orthorhombic perovskite ZrPbO₃ (Pbam), arsenic at an interstitial site (Asᵢ) by r2SCAN → distance from the As atom to its nearest neighbour, O (charge +5) 1.79 Å, distance from the As atom to its nearest neighbour, O (charge +3) 1.79 Å, distance from the As atom to its nearest neighbour, O (charge +2) 1.83 Å, distance from the As atom to its nearest neighbour, O (charge -1) 2.14 Å, distance from the As atom to its nearest neighbour, Pb (charge -3) 2.69 Å
ferroelectric TaLiO₃ (R3c), arsenic at an interstitial site (Asᵢ) by r2SCAN (remark: the guest may have taken a host atom's site) → distance from the As atom to its nearest neighbour, O (charge +5) 1.82 Å
alpha-Al₂O₃, arsenic replacing oxygen (AsO) by r2SCAN → distance from the As atom to its nearest neighbour, O (charge +4) 1.76 Å, displacement of the As atom from the lattice site (charge +4) 1.15 Å
cuprite Cu₂O, arsenic at an interstitial site (Asᵢ) by r2SCAN (remark: this charge state isn't settled) → distance from the As atom to its nearest neighbour, O (charge +3) 2.38 Å, distance from the As atom to its nearest neighbour, Cu (charge +2) 2.40 Å